Calculated properties

With DFT (LDA), we obtain for cubic Cd₂Re₂O₇ (Fd3̄m, cubic) a net magnetization of 0.0 μB per atom.
With PBE0, we obtain for cubic Ni₂VGa (Fm3̄m, cubic) a net magnetization of 0.1 μB per atom.